Calculated properties

We ran RPA@r2SCAN on Ir₃Pd₅ (P4/mmm) and found that its formation energy is 0.14 eV/atom.
When Ag₂Co₂TiSe₆ (P3̄1m) is calculated with r²SCAN (remark: doubtful: the gap is so narrow that the bands may be inverted), the electron effective mass is 1.37 m_e.
When PdPtSi₂ (P4mm) (uniaxial [100] strain of -1%) is calculated with PBEsol, the volume is 14.1 Å³/atom.
When Sn₂Cd₂Se₃Te (C2/m) is calculated with SOGGA, the volume is 25.0 Å³/atom.
We ran PBE0 on In₆PAs₅ (R3) and found that its calculated band gap is 1.16 eV.
When CuBiO2 (P21/m) (-0.75% biaxial strain in the (001) plane) is calculated with LAK, the calculated smallest direct gap is 1.357 eV.
When CaInAlF₆ (P312) is calculated with PET-MAD-S 1.6 (machine-learned potential), the formation energy is -3.48 eV/atom.
When Os₆BSi₂ (P6̄2m) is calculated with HSE06, the density of states within about 0.2 eV of the Fermi level is 0.478 states/eV per atom.
When AgNi₂AlTe₄ (I4̄2m) is calculated with PBEsol, the density of states within about 0.2 eV of the Fermi level is 0.642 states/eV per atom, the shear modulus (Hill average) is 11.36 GPa, the Young's modulus (Hill average) is 32.19 GPa, the elastic constant C11 is 74.64 GPa, the elastic constant C12 is 58.79 GPa and the elastic constant C13 is 60.81 GPa.
We ran HSE06 on Mn₂FeAs (F4̄3m) (remark: doubtful) and found that its density of states within about 0.2 eV of the Fermi level is 0.286 states/eV per atom, its spin polarisation near the Fermi level is 22.74 % and its largest spin moment on one atom is 3.449 μB.
When SnAu₂GeP₄ (I4̄2m) is calculated with LDA (remark: doubtful: it includes the strain energy of another functional's geometry), the formation energy is 0.06 eV/atom.
We ran AM05 on Ti₂FeIr₂CuGa₂ (P4̄m2) ((001) biaxial strain, ε = -1%) and found that its magnetic moment is 0.04 μB/atom.
When Cs₄IrS₄ (C2/m) (uniaxial [100] strain of +1.5%) is calculated with HSE06 (remark: not the ground state), the largest spin moment on one atom is 1.470 μB, the energy relative to the unstrained cell is 0.396 meV/atom and the uniaxial stress, positive in tension is 0.234 GPa.
When TiAl₇ (Fm3̄m) is calculated with PBEsol, the formation energy is -0.15 eV/atom.
When ZrCo₆Ge₆ (P6/mmm) is calculated with r2SCAN+rVV10 (remark: doubtful: it includes the strain energy of another functional's geometry), the formation energy is -0.23 eV/atom.
When ZrTiPd₂Si₂ (P4̄m2) is calculated with PBEsol, the calculated band gap is 0.78 eV.
We ran PBEsol on ZrRuMnAl (F4̄3m) and found that its density is 7.715 g/cm³, its mean distance to the nearest neighbour is 2.676 Å, its lattice constant a is 6.180 Å and its mean distance from the Mn site to its 8 nearest neighbours is 2.676 Å.
When Ga4NP2As (Pmm2) is calculated with LDA, the formation energy is -0.38 eV/atom.
We ran r²SCAN on Zr₂S₃ (C2/m) (uniaxial [100] strain of -2.25%) and found that its longest distance from Zr to its first shell of neighbours is 2.633 Å and its mean transverse strain is 0.613 %.
When Mg₂TiO₄ (Imma) is calculated with GAM, the calculated band gap is 3.34 eV.
When KGaGeO₄ (I4̄) is calculated with RPA@r2SCAN (remark: doubtful: it includes the strain energy of another functional's geometry), the formation energy is -2.04 eV/atom.
When CaPtO₃ (P6₃mc) is calculated with r²SCAN, the hole mass (harmonic mean over directions) is 1.840 m_e.
We ran SOGGA11 on MnIrCoSn (F4̄3m) (remark: without LO-TO splitting) and found that its highest zone-center phonon is 200 cm-1.
When Al4ZrGeS10 (Amm2) (-1% biaxial strain in the (100) plane) is calculated with TASK, the hole mass (harmonic mean over directions) is 0.587 m_e.
We ran r²SCAN on NiSbO₄ (I4₁md) and found that its density of states within about 0.4 eV of the Fermi level is 0.123 states/eV per atom, its spin polarisation near the Fermi level is 93.20 % and its largest spin moment on one atom is 1.030 μB.
When rhombohedral BiAlO3 (R3c) (+1% biaxial strain in the (10-10) plane) is calculated with r²SCAN, the electron effective mass is 0.37 m_e.
We ran r2SCAN+D3(BJ) on Sn₄SSe₆Te (P3m1) and found that its formation energy is -0.40 eV/atom.
We ran r²SCAN on ZnFe2CrO6 (R3) and found that its density of states within about 0.2 eV of the Fermi level is 0.277 states/eV per atom, its spin polarisation near the Fermi level is 83.37 % and its largest spin moment on one atom is 3.873 μB.
When TiMoN2 (R-3m) is calculated with MACE-MPA-0 (machine-learned potential) (remark: without LO-TO splitting), the highest zone-center phonon is 454 cm-1.
When Cu₃AgSn₂S₄Se₂ (P1) is calculated with LDA (remark: doubtful: it includes the strain energy of another functional's geometry), the formation energy is -0.29 eV/atom.
When ZrMn₆GaSn₅ (P6̄m2) is calculated with SevenNet-l3i5 (machine-learned potential), the bulk modulus is 107 GPa.
When Cd₃Be₂SSe₄ (R3m) is calculated with r²SCAN, the volume is 23.4 Å³/atom.